Simulation summary

Crystal & Space group & System & Functional & Remark & Result \\
\hline
Fe₂Co₂PtNi (101̄0) & P3̄m1 & slab thickness = 3.5 Å & BEEF-vdW & doubtful: it includes the strain energy of another functional's geometry & surface energy 2.0 J/m2 \\
AgCuAl₆ & Fm3̄m & Co_Cu, 1 out of 4 & N12 & doubtful: it includes the strain energy of another functional's geometry & substitution energy -0.6 eV \\
La₂Pd₃InSn₄ & P4̄m2 & neutral In_Sn (site 1 of 3), pure-element reservoirs, 30-atom supercell & HSE & doubtful: it includes the strain energy of another functional's geometry & formation energy 0.0 eV \\
MgRhPdZn (110) & F4̄3m & slab thickness = 4.3 Å & HSE & - & computed band gap 0.0 eV \\
Cs2ThH2S4 & P-1 & (110) surface, 6.5 Å film & MACE-MPA-0 (machine-learned potential) & - & surface energy 0.3 J/m2 \\
PbVO₃Cl (001) & Pnma & slab thickness = 3.6 Å & r²SCAN+rVV10 & - & ionization energy 7.5 eV \\
Ba2FeNbO6 & Fm-3m & Cl substituting for O, 1 in 24 & r²SCAN+rVV10 & not the ground state; doubtful: the run may have ended in a false, metastable or unconverged electronic or spin state & substitution energy 2.7 eV \\
BaIn6AlGa & P4mm & - & GGA-PBEsol & - & computed band gap 0.0 eV \\
Ba₃MgFe₂O₉ & P3̄m1 & Co_Fe, 1 out of 6 & r²SCAN & - & net spin moment of the cell 3 μB; largest spin moment on one atom 3.040 μB \\
IrCo7Ni2 & C2/m & (100) surface, 18.7 Å film & GGA-PBEsol & - & surface energy 2.9 J/m2 \\
Sc₃AgIn₂ (101̄0) & P3̄m1 & slab thickness = 12.8 Å & BEEF-vdW & doubtful: it includes the strain energy of another functional's geometry & surface energy 1.1 J/m2 \\
calcium carbonate (001) & P1̄ & slab thickness = 12.5 Å & r²SCAN & - & electron affinity 1.0 eV \\
TiMo₃C₂N₂ & P3m1 & neutral Hᵢ, periodic cell with 32 atoms & HSE & - & density of states within about 0.4 eV of the Fermi level 0.217 states/eV per atom; spin polarisation near the Fermi level -10.55 %; net spin moment of the cell 2.61 μB; largest spin moment on one atom 0.416 μB \\
cadmium diarsenide & I4₁22 & Zn_Cd, 1 out of 8 & GGA-PBEsol & - & substitution energy 0.0 eV \\
BaSn₂Te₃ & Pmc2₁ & neutral Teᵢ, pure-element reservoirs, 24-atom supercell & LAK & doubtful: it includes the strain energy of another functional's geometry & formation energy 1.7 eV \\
Ca₆IrAg₅ & C2/m & Pt_Ag (next to 8 Ca), 1 out of 15 & SevenNet-l3i5 (machine-learned potential) & - & substitution energy -1.1 eV \\
Al₄N₃P (112̄0) & P3m1 & slab thickness = 4.9 Å & r²SCAN & - & computed band gap 1.9 eV \\
Ba₂PtSi & Amm2 & Ge_Si, 1 out of 8 & r²SCAN+SOC & doubtful: it includes the strain energy of another functional's geometry & substitution energy -0.1 eV \\
TiRuO₃ (110) & P2₁/m & slab thickness = 10.8 Å & rev-vdW-DF2 & - & electron affinity 4.6 eV \\
CaZn₂AlSi (010) & Imm2 & slab thickness = 12.3 Å & PET-OMat-S (machine-learned potential) & - & surface energy 0.9 J/m2 \\
Mg₃VRh₄ & P4/mmm & - & GGA-PBEsol & without LO-TO splitting & highest zone-center phonon frequency 343 cm-1 \\
Rb₂MgHF₃ & - & thin (100)-oriented layer, approximately 10 Å in thickness, {100}-oriented in the parent tetragonal frame, thallium in place of the outermost rubidium & WC & - & computed band gap 2.3 eV \\
TaW4Ge2Si8 & I4/mmm & Ga substituting for Ge, 12.5% Ga & SG4 & - & density of states within about 0.4 eV of the Fermi level 0.188 states/eV per atom \\
ScNiGa₄ & P2₁/m & - & GAM & - & density of states within about 0.4 eV of the Fermi level 0.316 states/eV per atom \\